DFT results

compound	functional	remark	electron injection barrier [eV]	hole injection barrier [eV]
TiSi2/Si(001), with P segregated at the interface	r2SCAN with HSE06 band edges	this method failed its lab check	0.33	0.79